Formula; Symmetry; Theory; Total magnetic moment per atom [Bohr magnetons per atom]
monoclinic CsK2P2; C2/m; r²SCAN+rVV10; 0.10
monoclinic TlPuO(AsO4); C2/c; r2SCAN meta-GGA; 0.50
Fe5Ir; P4/mmm; r2SCAN meta-GGA; 2.46
rhombohedral YNi2SbO6; R3; r²SCAN+U; 0.00
monoclinic CsMn(PO4)2; C2/m; r²SCAN+U; 0.00
monoclinic CuNiFeTe3; P2_1/m; r²SCAN+rVV10; 0.00
cubic Ce3Au3Sb4; I-43d; r²SCAN+rVV10; 0.10
CrCo2Pd6; Fmmm; r2SCAN meta-GGA; 0.20
monoclinic RbNiVS3; P2_1/m; r2SCAN meta-GGA; 0.04
monoclinic Na3AgF7; Cm; r2SCAN meta-GGA; 0.00
orthorhombic GdCoOs; Imma; r2SCAN meta-GGA; 1.86
tetragonal LaTiPt2Zn; I-4m2; r2SCAN meta-GGA; 0.10